First-principles data

Compound; System; Functional; Remark; Result
Co(MeCp)2 adsorbed on α-cristobalite SiO2(101) with 4.9 single silanols per nm²; non-dissociative adsorption, θ = 0.61 nm⁻²; r2SCAN+rVV10; -; "q_ads (Bader, net) 0.04 e; vacuum level shift ΔE_vac due to adsorption -0.42 eV; absolute value of the Hirshfeld magnetic moment on the adsorbate 1.01 Bohr magnetons"
CH3C(C)CHC(CH2)CH3 adsorbed on the Ru(0001) surface; -; rev-vdW-DF2; -; "total net Bader charge summed over the adsorbate atoms -0.80 e; Δφ on adsorption at 1.02 nm² per adsorbate -0.95 eV; highest harmonic vibrational frequency of the adsorbate 3019 cm⁻¹"
SiH2I2 adsorbed on the Mo(110)(2×1)-O surface with O in threefold hollows at 1/2 ML; non-dissociative adsorption, θ = 0.89 nm⁻²; r2SCAN+rVV10; at best metastable, as a reacted form is lower in r2SCAN+rVV10; "q_ads (Bader, net) 0.15 e; work function shift upon adsorption -0.94 eV"
tBuOH adsorbed on fluorinated α-Al2O3(0001), with 15.3 bridging F per nm²; non-dissociative adsorption, θ = 0.73 nm⁻²; r2SCAN+rVV10; -; "q_ads (Bader, net) 0.03 e; vacuum level shift ΔE_vac due to adsorption -0.38 eV"